Simulation summary

According to transition-state theory on optB88-vdW//r²SCAN+rVV10, the reaction C3H3N2* + H* → imidazole at a full inhibitor layer of imidazole (bound by imidazole + OH* → C3H3N2* + H2O; 3.3 per nm²) on amorphous HfO2 with 6.7 OH per nm² (1.19 nm² cell) (remark: r2SCAN+rVV10 missed its lab check on layers' densities and losses; one patch of a glass that a learned potential made) has a log10 of the rate constant of the forward reaction in s⁻¹ (250 °C) of 12.3.
According to ωB97M-V//r²SCAN+rVV10, the reaction Ru(C5H5)(CO)2* + H2 → RuH(C5H5)(CO)2* + H* (with that H on an atom that held the fragment, and then RuC7H6O2 leaves to the gas) on amorphous WO3 with 4.1 OH per nm² (a model of tungsten's native oxide), carrying the product of O-H* + RuCpEt(CO)2 → O-Ru(C5H5)(CO)2* + C2H6 (1.46 nm² cell) (remark: not checked against measurements; one patch of a glass that a learned potential made; the precursor's own reaction is doubtful) has an activation barrier (from the adsorbed state) of 1.11 eV, a transition-state energy (relative to the separated reactants) of 1.00 eV, a reaction energy (from the separated reactants to the adsorbed products, with the surface annealed) of -0.21 eV, a reaction energy (from the separated reactants to the separated products, with the surface annealed) of 0.73 eV and a desorption energy of the gaseous product of 0.95 eV.
At the rev-vdW-DF2//r²SCAN+rVV10 level, the reaction C5H9O2* → C4H9* + CO2 at a full inhibitor layer of pivalic acid (bound by tBuCOOH → C5H9O2* + ½ H2; 3.9 per nm²) on clean TiN(100) (cell footprint 1.78 nm²) (remark: r2SCAN+rVV10 missed its lab check on layers' densities and losses) shows a reaction energy (to the separated products) of 2.57 eV.
At the transition-state theory on r²SCAN+rVV10 level, the reaction O-[C4H12NSi]* + Hf(NMe2)4 → O-Hf(NMe2)3* + [C4H12NSi]NMe2 (Hf(NMe2)4 = tetrakis(dimethylamido)hafnium) at a full inhibitor layer of bis(dimethylamino)dimethylsilane (bound by SiMe2(NMe2)2 + H* → SiC4H12N* + C2H7N; 2.8 per nm²) on native oxide of Co metal (wurtzite CoO(0001) model, 5.7 bridging OH groups per nm²) (supercell area 1.40 nm², p_gas = 10 Pa) (remark: not checked against measurements; from a constrained structure, not a true saddle; other bonds change too; the final products' energy is unknown; with estimated vibrations) shows a log10 of the net rate per site in s⁻¹, ignoring competing reactions (150 °C) of -53.0, a log10 of the net rate per site in s⁻¹, ignoring competing reactions (250 °C) of -43.9 and a log10 of the net rate per site in s⁻¹, ignoring competing reactions (350 °C) of -37.7.
According to transition-state theory on optB88-vdW//r²SCAN+rVV10, the reaction C6H5S* + H2 → PhSH + H* at a full inhibitor layer of benzenethiol (bound by PhSH → C6H5S* + ½ H2; 2.0 per nm²) on bare W(110) (1.48 nm² cell, gas at 10 Pa) (remark: r2SCAN+rVV10 missed its lab check on layers' densities and losses; a lower path may exist; the loss may only thin the layer; the products lie above the transition state) has a log10 of the net rate per site in s⁻¹, ignoring competing reactions (150 °C) of -32.6, a log10 of the net rate per site in s⁻¹, ignoring competing reactions (250 °C) of -23.6, a log10 of the net rate per site in s⁻¹, ignoring competing reactions (350 °C) of -18.3 and a log10 of the net rate per site in s⁻¹, ignoring competing reactions (450 °C) of -14.5.
According to transition-state theory on r²SCAN+rVV10, methoxo(methyl)bis(methylcyclopentadienyl)hafnium adsorbed on Si(100)-2×1 fully covered by H–Si–Si–OH dimers with the same orientation along the row (supercell area 1.18 nm², p_gas = 10 Pa) (remark: not checked against measurements) has a log10 of the equilibrium fractional coverage by the intact molecule, ignoring reactions (250 °C) of -6.9.
According to r²SCAN+rVV10, the reaction HfCl4 → HfCl3* + Cl* at a full inhibitor layer of aniline (bound by aniline → C6H6N* + ½ H2; 3.3 per nm²), less one molecule per cell, on bare (10-10) face of ruthenium (cell footprint 0.92 nm²) (remark: r2SCAN+rVV10's magnetism here may be an artefact) has a reacting Hf-Cl distance at the transition state of 3.55 Å, a reacting Hf-Ru distance at the transition state of 4.28 Å and a reacting Cl-Ru distance at the transition state of 2.60 Å.
According to transition-state theory on rev-vdW-DF2//r²SCAN+rVV10, the reaction [C8H17O3P]H* + HfCp(NMe2)3 → [C8H17O3P]Hf(C5H5)(NMe2)2* + HNMe2 (HfCp(NMe2)3 = (cyclopentadienyl)tris(dimethylamido)hafnium) at a full inhibitor layer of octylphosphonic acid (bound by OctPO3H2 + NH2* → PC8H18O3* + NH3; 4.3 per nm²), less one molecule per cell, on NH2/NH-terminated amorphous Si3N4 (4.3 NH2/nm², 4.3 NH/nm²) (supercell area 1.16 nm², p_gas = 10 Pa) (remark: not checked against measurements; its edge-sharing tetrahedra may be unusually reactive; one patch of a glass that a learned potential made; the reference layer relaxed to a lower form; the slab has a lower form; with estimated vibrations) has a log10 of the net rate per site in s⁻¹, ignoring competing reactions (150 °C) of -22.3, a log10 of the net rate per site in s⁻¹, ignoring competing reactions (250 °C) of -19.3 and a log10 of the net rate per site in s⁻¹, ignoring competing reactions (350 °C) of -17.2.